At the r²SCAN level, SrVSe3(10-1) (P2_1, no. 4) (remark: perhaps lowered by a distortion) shows a surface energy of 0.31 J/m².

According to r²SCAN+rVV10, CaZn2Te3(010) (Cc, no. 9) has a surface energy of 0.43 J/m².

At the r²SCAN level, stannite-type CuZn2GaS4(101) shows a surface energy of 0.64 J/m².

According to r²SCAN, CaNi2Zn3(11-20) (P6/mmm, no. 191) (nonmagnetic calculation) has a surface energy of 1.33 J/m².

According to r²SCAN, the (21-34) surface of NaInS2 (R-3m) has a surface energy of 0.49 J/m².

According to r²SCAN+rVV10, the (001) surface of Bi2ScS4Br (Pnma) (remark: perhaps lowered by a distortion) has a surface energy of 0.19 J/m².

At the r²SCAN level, ZnSnGeAsP(011) (P1, no. 1) (remark: may be polar) shows a surface energy of 0.59 J/m².

According to r²SCAN, the (10-14) surface of AlVO3 (R-3) has a surface energy of 1.73 J/m².

According to r²SCAN, Ta4CN(01-13) (P-3m1, no. 164) has a surface energy of 2.51 J/m².

According to r²SCAN, W3B2(201) (P4/mbm, no. 127) has a surface energy of 2.83 J/m².

According to r²SCAN+rVV10, the (001) surface of Mg2PtO4 (Imma) has a surface energy of 1.56 J/m².

According to r²SCAN, Ni2HfSb(10-10) (P6_3/mmc, no. 194) (nonmagnetic calculation) has a surface energy of 1.75 J/m².

At the r²SCAN+rVV10 level, Na2LiBe2F7(102) (P-42_1m, no. 113) shows a surface energy of 0.53 J/m².

At the r²SCAN+rVV10 level, In8Se(110) (I4/mmm, no. 139) shows a surface energy of 0.42 J/m².

According to r²SCAN+rVV10, the (0001) surface of Pd3Te4 (P-3m1) has a surface energy of 0.43 J/m².

According to r²SCAN, Ti2CoAl8(100) (P4/mmm, no. 123) (nonmagnetic calculation) has a surface energy of 1.67 J/m².

According to r²SCAN, ScNi4In(211) (F-43m, no. 216) (nonmagnetic calculation) has a surface energy of 1.95 J/m².

At the r²SCAN+rVV10 level, the (013) surface of MoPd2 (Immm) shows a surface energy of 2.62 J/m².

According to r²SCAN, V2BC(101) (Cmcm, no. 63) has a surface energy of 2.35 J/m².

According to r²SCAN, the (10-10) surface of TmMn6Sn6 (P6/mmm) has a surface energy of 0.94 J/m².

According to r²SCAN, Sc11Cu4Al9(111) (Cmmm, no. 65) has a surface energy of 1.60 J/m².

At the r²SCAN level, the (010) surface of TiNb5 (Cmmm) shows a surface energy of 2.17 J/m².

At the GGA-PBEsol level, theta-Ni2Si(0001) (nonmagnetic calculation) shows a surface energy of 2.11 J/m².

According to r²SCAN+rVV10, CaCu5-type SrPt5(20-21) has a surface energy of 1.89 J/m².